Formula & Symmetry & System & expt. & Functional & Result \\
\hline
CuGa2AsSe2 & I-4m2 & - & - & HSE06 & calculated band gap 0.9 eV \\
InRbO & C2/m & - & - & r2SCAN+rVV10 & shear modulus 16 GPa; E 41 GPa \\
paramontroseite VO2 & Pnma & - & VO2 (P21/c): formation enthalpy = -714.1 kJ/mol (298 K) & HSE06 & enthalpy of formation -2.5 eV per atom \\
ScNi6Ge4 & R-3m & (11-20) surface & - & r2SCAN & WF 4.4 eV \\